Computed values

r2SCAN+rVV10 predicts that the band of the bend of CH bonded to two C and Hf (mixed with the C-C stretch of CH bonded to two C and Hf; the 2nd highest in wavenumber of 4 such; 6 modes per cell) at the reacting site after the step O-H* + Hf(MeCp)2Me(OMe) → O-Hf(MeCp)2Me* + MeOH on hydroxylated α-cristobalite SiO2(101) (single silanols, 4.9 OH/nm²) (1.6 nm² cell) (remark: the product may have lower forms) has an assigned motion's contribution to the vibrational band of 65 %.